Simulation summary

Ca3S5O (space group Imm2) by PBEsol (remark: doubtful: the cell and its end members may not have kept one structure) -> E_mix (ref. CaO2 and CaS2, both Immm) -4.839 meV atom⁻¹
Ca3SO5 (space group Imm2) by MACE-MPA-0 (machine-learned potential) (remark: doubtful: the cell and its end members may not have kept one structure) -> E_mix (ref. CaO2 and CaS2, both Immm) -20.86 meV atom⁻¹